{"formula": "HgSrO2(11-20) surface", "sg": "R-3m", "case": "11.5 Å film", "xc": "vdW-DF-C09", "electron affinity [eV]": 1.87}
{"formula": "GaYF6(001) surface", "sg": "Fm-3m", "case": "8.1 Å film", "xc": "HSE06", "electron affinity [eV]": 3.10}
{"formula": "TiHf2Mg3N6(100) surface", "sg": "C2/m", "case": "13.2 Å film", "xc": "HSEsol", "electron affinity [eV]": 2.54}
{"formula": "In4PAs3(100) surface", "sg": "Pmn21", "case": "6.4 Å film", "xc": "HSE06", "electron affinity [eV]": 4.29}
{"formula": "Sr2SeBr2", "sg": "R-3m", "case": "atomically thin sheet, 1 layer", "xc": "vdW-DF-C09", "electron affinity [eV]": 3.15}
{"formula": "CsMo3S3", "sg": "P63/m", "case": "(0001) surface, 8.8 Å film", "xc": "LDA", "electron affinity [eV]": 3.97}
{"formula": "CdPb4Te5", "case": "(100)-oriented film, about 8 Å thick ({322} on the underlying cubic axes), with Se for the outermost Te", "xc": "PBEsol+D3(BJ)", "electron affinity [eV]": 4.12}
{"formula": "Rb2PBr5", "case": "(100)-oriented film, about 12 Å thick (on the ordered crystal's own axes)", "xc": "PBEsol", "electron affinity [eV]": 3.50}
{"formula": "AlCoCl6", "sg": "C2", "case": "atomically thin sheet, 2 layers", "xc": "HISS", "electron affinity [eV]": 4.89}
{"formula": "GaInF6(11-20) surface", "sg": "R-3", "case": "12.9 Å film", "xc": "PBEsol", "electron affinity [eV]": 6.59}
{"formula": "GaScN2(010) surface", "sg": "C2/m", "case": "4.6 Å film", "xc": "HSE12s", "remark": "doubtful: the cell's symmetry or starting geometry may have kept it from a lower structure", "electron affinity [eV]": 3.66}
{"formula": "ZrLiCsF6(11-20) surface", "sg": "P312", "case": "5.5 Å film", "xc": "r²SCAN", "electron affinity [eV]": 1.83}